PET-OMAD-S (machine-learned potential) run on triclinic Ag2SrSiS3Se (P1) finished: cell volume per atom = 21.9 Å³/atom
optPBE-vdW run on rhombohedral Zn4Mg4S5Se3 (R3m) finished: calculated E_gap = 1.83 eV
r2SCAN run on orthorhombic HgLuOS (Cmme) finished: DOS within ~0.2 eV of EF = 0.630 states/eV per atom
vdW-DF-cx run on AlB6N4P3 (R3m), -1.5% biaxial strain in the (0001) plane finished: calculated E_gap = 0.00 eV
vdW-DF3-opt2 run on tetragonal NaMg2AlS4 (sodium magnesium aluminum sulfide) (I-42m) finished: cell volume per atom = 22.7 Å³/atom
PBEsol run on monoclinic ordered SiSe1.5S0.5 (C2) finished: incompressibility = 24 GPa
PBEsol run on orthorhombic Cs2AuBi intermetallic (Cmcm) (remark: doubtful) finished: ⟨ε∞⟩ = 8.316, static refractive index n(0) averaged over directions = 2.884
r2SCAN+SOC run on tetragonal V3TiRh2 intermetallic (P4mm) finished: cell volume per atom = 13.8 Å³/atom
PET-OMAD-S (machine-learned potential) run on rhombohedral BTO (R3m) finished: elastic tensor component C44 = 39.32 GPa, Poisson's ratio (Voigt–Reuss–Hill average) = 0.302, longitudinal acoustic velocity (polycrystalline average) = 5.511 km s⁻¹, isotropic aggregate VS = 2.933 km s⁻¹, ΘD (elastic) = 417.3 K; vs experiment: BaTiO3 (P4mm): longitudinal speed of sound = 5.5 km/s, transverse speed of sound = 3.03 km/s (density 5.5 g/cm3); BaTiO3 (tetragonal, P4mm): Poisson's ratio = 0.332 (polycrystal, 293 K, isotropic average from single-crystal data)
SevenNet-0 (machine-learned potential) run on orthorhombic Cu2SiTe3 (Cmc21) finished: enthalpy of formation = -0.11 eV atom⁻¹
r2SCAN run on orthorhombic Cu2SiS3 (Cmc21), (010) biaxial strain, ε = +1.5% finished: cell volume per atom = 17.8 Å³/atom
MEAM (force field) run on L10 PtV, +2% uniaxial strain parallel to [001] (remark: without LO-TO splitting) finished: highest phonon wavenumber at q = 0 (without LO–TO splitting) = 256 cm⁻¹
LDA run on hexagonal HfReSi (hafnium rhenium silicide) (P-62m), constrained to the TaReSi lattice finished: DOS within ~0.2 eV of EF = 0.256 states/eV per atom
vdW-DF-cx run on Zr2V3Ir (R-3m) finished: cell volume per atom = 16.2 Å³/atom
SevenNet-0+D3(BJ) (machine-learned potential) run on Bi3SbS4Br4 (P1), +1.2% biaxial strain in the (100) plane finished: lowest Γ-point phonon frequency excluding acoustic modes (imaginary reported as negative) = 28.94 cm⁻¹
r2SCAN+rVV10 run on trigonal Pt2Hf2Se7Te (P3m1), at 8 gigapascals finished: dilatation ΔV/V = -13.65 %
PET-OMAD-S (machine-learned potential) run on cubic ZrAu2Al intermetallic (Fm-3m) finished: cell volume per atom = 17.7 Å³/atom
r2SCAN run on hexagonal LaPt intermetallic (P63/mmc) finished: phonon resistivity ρph perpendicular to c at T = 300 K = 25.34 μΩ-cm, c-axis resistivity due to electron-phonon scattering at 300 K = 12.81 μΩ-cm, λep = 0.333, electronic mean free path at T = 300 K = 8.589 nm
PBEsol run on tetragonal Ba2VO4 (barium vanadium oxide) (I4/mmm), (100) biaxial strain, ε = +2% finished: total magnetic moment per atom = 0.11 Bohr magnetons per atom
HSE06 run on monoclinic Pb2Sn2HgS5 (lead tin mercury sulfide) (Cm), (010) biaxial strain, ε = +0.75% (remark: without LO-TO splitting) finished: highest phonon wavenumber at q = 0 (without LO–TO splitting) = 342 cm⁻¹
AM05 run on orthorhombic WCo2 intermetallic (Immm) finished: DOS within ~0.2 eV of EF = 1.321 states/eV per atom, average Fermi velocity = 2.529 10⁵ m/s, spin polarization near EF = -27.59 %, largest atomic spin magnetic moment = 0.416 μB
HSE06+D3(BJ) run on rhombohedral SnTe2 (tin ditelluride) (R-3m), constrained to the TiTe2 lattice finished: lowest Γ-point phonon frequency excluding acoustic modes (imaginary reported as negative) = 84.71 cm⁻¹
MACE-MPA-0 (machine-learned potential) run on tetragonal TiCu2Ni2 intermetallic (I4/mmm) (remark: doubtful: the cell is unstable against strain in DFT) finished: elastic tensor component C11 = 141.8 GPa, elastic tensor component C12 = 171.8 GPa, elastic tensor component C13 = 139.3 GPa, elastic tensor component C33 = 271.8 GPa, elastic tensor component C44 = 76.59 GPa
r2SCAN run on tetragonal Mg4S2SeTe (I-42m) finished: cell volume per atom = 26.0 Å³/atom